Calculated properties

Compound & Space group & Functional & Result \\
\hline
Ta$_{2}$RuSi$_{2}$ & C2/m & DFT-r2SCAN & a-axis lattice constant 8.567 Å; lattice constant b 8.567 Å; lattice parameter c 4.073 Å \\
RuOsTe$_{4}$ & P2/m & DFT-PBEsol & formation energy from the elements -0.22 eV/atom \\